{"formula": "L12 TaCo3", "sg": "Pm-3m", "case": "neutral Co-on-Ta antisite, 32-atom cell", "xc": "WC", "net spin magnetic moment per cell [μ_B]": 7.781, "largest single-site spin moment (m_max) [μ_B]": 1.815}